First-principles data

Nb2ReB2 (#127), (201) surface plane; the study of adsorption in HSE06+D4 (starting from r2SCAN's structures); H adsorption energy (HSE06+D4) -1.29 eV; N adsorption energy (HSE06+D4) -1.79 eV; E_ads(H) − E_ads(N) (HSE06+D4) 0.50 eV
Zn2GaPN4 (#82); HSE06; net magnetic moment μ 0.00 μB/atom